Task: estimate the PBEsol result for GaAl$_2$B$_2$N$_5$ in Imm2.
Answer: shear modulus (Hill average) 161.7 GPa, Young's modulus (Hill average) 398.8 GPa, Poisson's ratio (Hill average) 0.234, Vickers hardness (empirical estimate) 24.41 GPa and longitudinal speed of sound in a polycrystal 10.58 km/s

Task: estimate the PBEsol result for Zn$_2$ScIn$_3$O$_8$ in R$\bar{3}$m.
Answer: bulk modulus 152 GPa

Q: What does LDA give for B2 nickel monoaluminide (shear strain of +3% between the [110] and [001] directions)?
A: The density of states within about 0.2 eV of the Fermi level is 0.398 states/eV per atom, the mean Fermi velocity is 7.178 10⁵ m/s, the energy relative to the unstrained cell is 4.500 meV/atom and the shear stress is 4.226 GPa.

Q: What does HSE06+D3(BJ) give for W$_3$MoS$_2$Se$_6$ in P3m1 (+1.5% (0001) biaxial strain)?
A: The theoretical band gap is 0.68 eV.

Task: estimate the rev-vdW-DF2 result for AgIr$_2$Cu in P4/mmm.
Answer: energy of formation 0.42 eV/atom

Q: What does HSE06 give for V$_3$C$_2$N in Immm (+1.5% (001) biaxial strain)?
A: The volume is 8.8 Å³/atom.

Q: What does MACE-MPA-0 (machine-learned potential) give for Na$_2$PbBr$_4$ in Cmmm?
A: The bulk modulus is 12 GPa.

Task: estimate the r²SCAN result for MnPd$_2$PtO$_6$ in Cmmm (+1.5% (001) biaxial strain, out-of-plane dimension fixed).
Answer: net moment 0.46 μB/atom

Q: What does HSE06+D3(BJ) give for 2H-vanadium(IV) sulfide in P6$_3$/mmc (remark: doubtful)?
A: The theoretical band gap is 0.26 eV.

Task: estimate the PBEsol result for Ag2HgSiS3Te in Cm.
Answer: elastic Debye temperature 194.3 K

Task: estimate the r²SCAN result for GaAl3N4 in R-3m (-3% biaxial strain in the (0001) plane).
Answer: energy relative to the unstrained cell 38.20 meV/atom and mean in-plane stress, positive in tension -25.01 GPa

Task: estimate the HSE06 result for GaAl$_2$P$_3$ in Imm2 (+3% (001) biaxial strain, out-of-plane dimension fixed).
Answer: theoretical smallest direct gap 2.716 eV

Task: estimate the r²SCAN result for ditantalum silicide in I4/mcm (-3% (001) biaxial strain).
Answer: strain normal to the (001) plane 3.176 %

Q: What does PBEsol give for vacancy-ordered double perovskite rubidium hexabromostannate(IV) in Fm$\bar{3}$m (+0.75% (001) biaxial strain)?
A: The volume is 33.6 Å³/atom.

Task: estimate the PBEsol result for MgGeF6 in Fm-3m.
Answer: bulk modulus 82 GPa

Q: What does PBEsol give for Ba$_2$Au$_2$SnSbGe$_4$ in Amm2?
A: The density of states within about 0.2 eV of the Fermi level is 0.316 states/eV per atom.